| Compound | Functional | Shortest Rh-Rh distance [Å] |
|---|---|---|
| the Σ19 (116)[1-10] symmetric tilt grain boundary in fcc Rh | r2SCAN | 2.49 |